With DFT (r2SCAN), we obtain for Mn migration by the interstitial mechanism in Nb in Im-3m a Bader charge on Mn at the saddle point of -0.88 e, a local magnetic moment on Mn in the transition state of 1.02 μB, a transition-state relaxation volume of 17.6 Å³ and a shortest Mn-Nb interatomic distance at the saddle point of 2.12 Å.
Calculations on the Mn(Mo) defect in hexagonal molybdenum monocarbide in P6̄m2, hexagonal with DFT (r2SCAN) yield a QTAIM atomic charge q(Mn) of 0.93 e, a μ(Mn) of 0.86 μB, a relaxation volume of -4.2 Å³, a shortest manganese-carbon distance of 2.15 Å and a shortest manganese-molybdenum distance of 2.79 Å.
Calculations on Mn diffusion by exchange with a vacancy in orthorhombic zirconium disilicide in Cmcm, orthorhombic (Zr-site substitution with a V_Zr partner, c < a < b setting) with DFT (r2SCAN) yield a net atomic charge of Mn from Bader analysis, lowest-energy state of 0.63 e, a μ(Mn) in the lowest-energy state of 3.30 μB, a ground-state relaxation volume of -15.3 Å³ and a closest Mn-Si contact in the lowest-energy structure of 2.55 Å.